Simulation summary

(benzene)(1,3-cyclohexadiene)ruthenium adsorbed on bare Mo(110), undissociated, 0.89 molecules/nm² | rev-vdW-DF2 (remark: partly dissociated, with a bond stretched by over 18%) | shortest Ru(adsorbate)-Mo(surface) bond length: 2.62 angstrom
RuCpEt(CO)2 adsorbed on bare β-Mo2N(001), coverage 0.69 per nm², intact | rev-vdW-DF2 (remark: partly dissociated, with a bond stretched by over 18%; the surface is metastable, as it has a lower form) | shortest Ru(adsorbate)-Mo(surface) bond length: 2.56 angstrom